DFT results

crystal; space group; functional; magnetic moment per atom [μB/atom]
Cu2Cd2O5; C2/c; r2SCAN meta-GGA; 0.00